First-principles data

When ScNiC2 (Amm2, No. 38) is calculated with WC, the density of states within about 0.2 eV of the Fermi level is 0.357 states/eV per atom and the mean Fermi velocity is 3.055 10⁵ m/s.